Calculated properties

At the r²SCAN+D3(BJ) level, monoclinic Sn3S4Se2 in C2/m, No. 12 (remark: doubtful: it includes the strain energy of another functional's geometry) shows a formation energy of -0.52 eV per atom. At the r²SCAN+rVV10 level, a sheet of SnSb2Te4 in R-3m (1 layer) shows a formation energy of -0.13 eV per atom. According to rev-vdW-DF2, monoclinic MoW2S4Se2 in Cm, No. 8 has a formation energy of -0.86 eV per atom. At the PBE+SOC level, trigonal NbHfTiC3 in P3m1, No. 156 (remark: doubtful: it includes the strain energy of another functional's geometry) shows a formation energy of -0.80 eV per atom. At the SevenNet-0 (machine-learned potential) level, monoclinic InSc5N6 in C2/m, No. 12 shows a formation energy of -1.60 eV per atom. According to PET-OMAD-S (machine-learned potential), AuZnP3 in C2/m has a formation energy of -0.05 eV per atom. At the PBE level, monoclinic AuAsO4 in C2/c, No. 15 (remark: doubtful) shows a formation energy of -0.73 eV per atom. At the PBEsol level, cubic strontium chloride shows a formation energy of -2.58 eV per atom. In the lab, it shows a formation enthalpy of -2.864 eV/atom (cubic, 298 K). At the PBE level, a nanosheet of SnZrSeS3 (remark: doubtful: it includes the strain energy of another functional's geometry) shows a formation energy of -0.87 eV per atom. According to PET-OMat-S+D3(BJ) (machine-learned potential), trigonal Hf3SeS5 in P31m, No. 157 has a formation energy of -1.64 eV per atom. According to PET-MAD-S 1.6 (machine-learned potential), monoclinic Ti5C2N3 in C2/m, No. 12 has a formation energy of -1.66 eV per atom. According to PBE, triclinic Cu2LiNaO4 in P-1, No. 2 has a formation energy of -1.01 eV per atom. At the PET-MAD-S 1.6 (machine-learned potential) level, monoclinic AlB2N3 in Cm, No. 8 shows a formation energy of -1.07 eV per atom. At the PBE level, monoclinic ordered NiGe0.5Si0.5 in P21/m, No. 11 (remark: doubtful: it includes the strain energy of another functional's geometry) shows a formation energy of -0.34 eV per atom. At the PBE+D3(BJ) level, a nanosheet of monoclinic InBi2Sb3Te9 in Cm, No. 8 (layer count 1) shows a formation energy of -0.09 eV per atom. At the r2SCAN level, Na2PbO2 in P212121 (remark: doubtful: it includes the strain energy of another functional's geometry) shows a formation energy of -1.41 eV per atom. At the PBEsol level, rhombohedral cadmium metastannate in R32, No. 155 shows a formation energy of -1.48 eV per atom. According to SevenNet-l3i5 (machine-learned potential), rhombohedral AlGaO3 in R3c, No. 161 has a formation energy of -2.41 eV per atom. According to r2SCAN, Li2TaNbO6 in R3 has a formation energy of -2.87 eV per atom. At the PBEsol level, vacancy-ordered double perovskite Cs2SnCl6 in Fm-3m shows a formation energy of -1.61 eV per atom. At the MACE-MPA-0 (machine-learned potential) level, monoclinic NiRuSi2 in P21, No. 4 shows a formation energy of -0.57 eV per atom. According to MACE-MPA-0 (machine-learned potential), a nanosheet of TiWTe3Se has a formation energy of -0.47 eV per atom. At the LDA level, Mo3Ag2 in C2/m (remark: doubtful: it includes the strain energy of another functional's geometry) shows a formation energy of 0.45 eV per atom. According to MACE-MPA-0 (machine-learned potential), SrLaGaO4 in I4mm has a formation energy of -2.87 eV per atom.